Computed values

crystal  symmetry  method  remark  alloy formation enthalpy from the Pm-3m parent compounds Au4GeSb3 and Ag4GeSb3 [meV/atom]
AgAu3GeSb3  Pm-3m  rMS-RPBEl  doubtful: it includes the strain energy of another functional's geometry  3.873